DFT results

Q: What does LDA give for Cu [Fm-3m]?
A: The density of states within about 0.2 eV of the Fermi level is 0.304 states/eV per atom and the mean Fermi velocity is 10.87 10⁵ m/s.